Calculated properties

Compound; Symmetry; Functional; Remark; Net magnetic moment [μB per atom]
Sc₂Fe₃CoO₉; Cm; r²SCAN+U; -; 0.07
KH₃C₂O₆; R3̄; r²SCAN+rVV10; -; 0.00
HgHf; I4₁/amd; r2SCAN; -; 0.00
Mo₂Sc₃Rb₅Se₁₀; C2/m; r²SCAN+rVV10; the magnetic order is undecided; 0.00
Cu₉O₂₀P₄H₂; P1̄; r2SCAN; -; 0.00
NiMnO2F2; Cmmm; r²SCAN+rVV10; -; 0.00
wurtzite LiF; P63mc; HSE06; -; 0.00
Mn₂BaGe₂; I4/mmm; PBE; -; 0.00
TlNa₂SbTe₄; I4̄2m; r²SCAN+rVV10; -; 0.00
Ni₄SiAs; Pmn2₁; r2SCAN; -; 0.00
C15 HfZn2; Fd-3m; PBE; -; 0.25
Cd₃AsAt₃; Amm2; r2SCAN; -; 0.00
Ba₂TlSbO₆; Fm3̄m; r2SCAN; -; 0.00
La₂Ba₃Sb₂Se₃; R3m; r²SCAN+rVV10; -; 0.00
FrFeSn2O6; P2/m; r²SCAN+U; -; 0.00
KLi2VO4; I-42m; r2SCAN; -; 0.00
Cs₂TeAt₄I₂; I4/mmm; r²SCAN+rVV10; -; 0.00
MnCo2B; Fm-3m; PBE; -; 1.00
potassium hexabromoiridate(IV); I4/m; r²SCAN+rVV10; -; 0.00
Zn₂BaSi₂; I4/mmm; r²SCAN+rVV10; -; 0.00
MnCrTe2; P-3m1; r2SCAN; the magnetic order is undecided; 1.00
TiFe6Al6; Immm; r2SCAN; -; 0.91
AlCo₂U₂; P4/mbm; r2SCAN; -; 0.62
Fe₃Ba₄O₁₀; C2/m; r²SCAN+U; -; 0.00